Formula & Space group & System & Functional & Result \\
\hline
CaGd2S2F4 & I4/mmm & - & r2SCAN & quadrupole coupling size (Gd) 120 MHz; highest NQR line (Gd) 59.8 MHz; field gradient Vzz (S) -2.69 ×10²¹ V/m²; field gradient's asymmetry (S) 0.00; quadrupole coupling size (S) 4.52 MHz; highest NQR line (S) 2.26 MHz \\
Nd$_2$NiO$_4$ & P4$_2$/ncm, #138 & - & r2SCAN+U & nearest neighbours (Ni–O) 1.95 Å; nearest neighbours (Nd–O) 2.30 Å \\
Cu$_3$PdY$_2$ & Pmm2, #25 & - & r2SCAN & unscreened plasma energy of free electrons 4.88 eV; least unscreened plasma energy over polarisations 3.95 eV; lowest plasmon 11.99 eV; plasmonic quality −ε1/ε2 at 633 nm 1.1; sunlight absorbed by an opaque piece 34 %; daylight through a 10 nm film 42 % \\
BaF$_8$Sn$_2$V & P$\bar{1}$, #2 & 119Sn Mössbauer effect & r2SCAN & isomer shift against CaSnO3 or SnO2 (Sn) 3.29 mm/s; quadrupole splitting (Sn) 1.59 mm/s; field gradient Vzz (Sn) -19.1 ×10²¹ V/m²; field gradient's asymmetry (Sn) 0.19 \\